Computed values

According to LAK with a full core hole on r²SCAN geometries, an O atom (neighbours Ga at 1.90 Å (which has 5 O), Ga at 1.90 Å (5 O), Ga at 1.95 Å (6 O)) in am-Ga$_{2}$O$_{3}$ (defect-free quenched configuration #8, spectral broadening 1 eV, measured ZnO peak used as the energy calibration standard) (remark: not checked against measurements; a learned potential made the glass) has an O K-edge absorption intensity at the top of peak 1 of 2 (as a cross section) of 1.12 Mb and a σ$_{peak}$ (O K-edge, 2nd of 2 peaks) of 0.83 Mb. At the LAK with a full core hole on r²SCAN geometries level, an O atom (neighbours In at 2.08 Å (which has 5 O), In at 2.12 Å (5 O), In at 2.24 Å (6 O), In at 2.27 Å (6 O); 3.43 Å from the defect) at an O vacancy (charge +2; the missing O was bonded to 4 In; nearest metals In at 2.3 Å, In at 2.5 Å, In at 2.6 Å, In at 2.7 Å and Zn at 3.2 Å) in amorphous oxide of In and Zn in the atomic ratio 5:1 (convolved with a 1 eV broadening function, energies calibrated on the observed peak of ZnO) (remark: not checked against measurements; a learned potential made the glass) shows an O K-edge absorption intensity at the top of peak 1 of 3 (as a cross section) of 0.94 Mb, a σ$_{peak}$ (O K-edge, 2nd of 3 peaks) of 0.68 Mb and a photoabsorption cross-section σ at the 3rd of 3 O K-edge peaks of 0.51 Mb. At the LAK with a full core hole on r²SCAN geometries level, an O atom (neighbours Ga at 2.00 Å (which has 5 O), In at 2.11 Å (6 O), In at 2.16 Å (6 O), In at 2.21 Å (5 O)) in amorphous In-Ga oxide (In:Ga = 2:1) (defect-free, quenched sample 7, 1 eV broadening, energy scale calibrated to ZnO's measured peak) (remark: not checked against measurements; a learned potential made the glass) shows an O K-edge absorption intensity at the top of peak 1 of 3 (as a cross section) of 0.91 Mb, a σ$_{peak}$ (O K-edge, 2nd of 3 peaks) of 0.68 Mb and a photoabsorption cross-section σ at the 3rd of 3 O K-edge peaks of 0.82 Mb. At the r²SCAN with a full core hole level, an O atom (neighbours Zn at 1.97 Å (which has 4 O), Zn at 2.04 Å (4 O), Zn at 2.11 Å (4 O), In at 2.11 Å (5 O)) in amorphous oxide of In and Zn in the atomic ratio 1:5 (defect-free quenched configuration #2, spectral broadening 1 eV, measured ZnO peak used as the energy calibration standard) (remark: not checked against measurements; a learned potential made the glass) shows an O K-edge absorption intensity at the top of peak 1 of 3 (as a cross section) of 1.05 Mb, a σ$_{peak}$ (O K-edge, 2nd of 3 peaks) of 1.03 Mb and a photoabsorption cross-section σ at the 3rd of 3 O K-edge peaks of 0.46 Mb. At the r²SCAN with a full core hole level, an O atom (neighbours Ga at 1.85 Å (which has 4 O), Zn at 1.99 Å (4 O), In at 2.10 Å (5 O); 2.66 Å from the defect) at an O vacancy (charge 0; the missing O was bonded to 1 In, 1 Ga and 2 Zn; nearest metals Ga at 1.5 Å, Zn at 1.5 Å, Zn at 2.3 Å, In at 2.7 Å and Ga at 3.4 Å) in amorphous In-Ga-Zn oxide (In:Ga:Zn = 1:3:2) (1 eV broadening, energy scale calibrated to ZnO's measured peak) (remark: not checked against measurements; a learned potential made the glass) shows an O K-edge absorption intensity at the top of peak 1 of 3 (as a cross section) of 1.14 Mb, a σ$_{peak}$ (O K-edge, 2nd of 3 peaks) of 0.83 Mb and a photoabsorption cross-section σ at the 3rd of 3 O K-edge peaks of 0.78 Mb. According to r²SCAN with half a core hole, an O atom (neighbours Ga at 1.85 Å (which has 4 O), Zn at 1.98 Å (4 O), Zn at 1.98 Å (4 O), Zn at 2.33 Å (5 O)) in amorphous Ga-Zn oxide (Ga:Zn = 1:5) (defect-free, quenched sample 7, 1 eV broadening, energy scale calibrated to ZnO's measured peak) (remark: not checked against measurements; a learned potential made the glass) has an O K-edge absorption intensity at the top of peak 1 of 2 (as a cross section) of 1.24 Mb and a σ$_{peak}$ (O K-edge, 2nd of 2 peaks) of 0.49 Mb. At the r²SCAN with half a core hole level, an O atom (neighbours Ga at 1.84 Å (which has 5 O), Ga at 1.93 Å (5 O), Ga at 2.07 Å (5 O)) in amorphous In-Ga oxide (In:Ga = 1:2) (defect-free, quenched sample 1, 1 eV broadening, energy scale calibrated to ZnO's measured peak) (remark: not checked against measurements; a learned potential made the glass) shows an O K-edge absorption intensity at the top of peak 1 of 2 (as a cross section) of 1.19 Mb and a σ$_{peak}$ (O K-edge, 2nd of 2 peaks) of 0.49 Mb. According to r²SCAN with half a core hole, an O atom (neighbours In at 2.13 Å (which has 4 O), In at 2.13 Å (5 O), Zn at 2.17 Å (4 O), In at 2.27 Å (5 O); 2.28 Å from the defect) at an O vacancy (charge +2; the missing O was bonded to 3 In and 1 Ga; nearest metals In at 2.4 Å, In at 2.6 Å, Ga at 2.7 Å, In at 3.0 Å and Zn at 3.6 Å) in InGaZnO$_{4}$ in a low-density amorphous state at 4.75 g/cm³ (convolved with a 1 eV broadening function, energies calibrated on the observed peak of ZnO) (remark: not checked against measurements; a learned potential made the glass; the structure isn't a minimum in HSE06; includes a lasting rearrangement of the glass) has an O K-edge absorption intensity at the top of peak 1 of 3 (as a cross section) of 1.06 Mb, a σ$_{peak}$ (O K-edge, 2nd of 3 peaks) of 0.91 Mb and a photoabsorption cross-section σ at the 3rd of 3 O K-edge peaks of 0.73 Mb. According to LAK with a full core hole on r²SCAN geometries, an O atom (neighbours Zn at 1.86 Å (which has 3 O), Zn at 1.95 Å (4 O), Zn at 1.96 Å (4 O), Zn at 2.08 Å (4 O)) in amorphous Ga-Zn oxide (Ga:Zn = 1:2) (defect-free, quenched sample 6, 1 eV broadening, energy scale calibrated to ZnO's measured peak) (remark: not checked against measurements; a learned potential made the glass) has an O K-edge absorption intensity at the top of peak 1 of 3 (as a cross section) of 1.11 Mb, a σ$_{peak}$ (O K-edge, 2nd of 3 peaks) of 0.40 Mb and a photoabsorption cross-section σ at the 3rd of 3 O K-edge peaks of 0.43 Mb. According to LAK with a full core hole on r²SCAN geometries, an O atom (neighbours Ga at 1.80 Å (which has 4 O), Ga at 1.88 Å (4 O), In at 2.14 Å (5 O)) in amorphous In-Ga-Zn-O (In:Ga:Zn = 2:2:1) (defect-free quenched configuration #6, spectral broadening 1 eV, measured ZnO peak used as the energy calibration standard) (remark: not checked against measurements; a learned potential made the glass) has an O K-edge absorption intensity at the top of peak 1 of 3 (as a cross section) of 0.95 Mb, a σ$_{peak}$ (O K-edge, 2nd of 3 peaks) of 1.17 Mb and a photoabsorption cross-section σ at the 3rd of 3 O K-edge peaks of 0.37 Mb. At the r²SCAN with half a core hole level, an O atom (neighbours Ga at 1.89 Å (which has 4 O), Ga at 1.94 Å (4 O), Ga at 2.00 Å (6 O), Zn at 2.26 Å (5 O)) in amorphous In-Ga-Zn-O (In:Ga:Zn = 1:4:1) (defect-free quenched configuration #8, spectral broadening 1 eV, measured ZnO peak used as the energy calibration standard) (remark: not checked against measurements; a learned potential made the glass) shows an O K-edge absorption intensity at the top of peak 1 of 3 (as a cross section) of 1.16 Mb, a σ$_{peak}$ (O K-edge, 2nd of 3 peaks) of 1.16 Mb and a photoabsorption cross-section σ at the 3rd of 3 O K-edge peaks of 0.41 Mb. According to r²SCAN with a full core hole, an O atom (neighbours Zn at 1.94 Å (which has 4 O), Zn at 1.96 Å (4 O), Zn at 1.99 Å (4 O), Zn at 2.00 Å (4 O)) in amorphous In-Ga-Zn-O (In:Ga:Zn = 5:1:6) (defect-free quenched configuration #6, spectral broadening 1 eV, measured ZnO peak used as the energy calibration standard) (remark: not checked against measurements; a learned potential made the glass) has an O K-edge absorption intensity at the top of peak 1 of 3 (as a cross section) of 1.14 Mb, a σ$_{peak}$ (O K-edge, 2nd of 3 peaks) of 0.88 Mb and a photoabsorption cross-section σ at the 3rd of 3 O K-edge peaks of 0.42 Mb.